Computed values

rock-salt HfN in Fm-3m, (100) surface | the study of adsorption in HSE06 (starting from r2SCAN's structures) | oxygen adsorption energy calculated with the HSE06 hybrid functional: -1.269 eV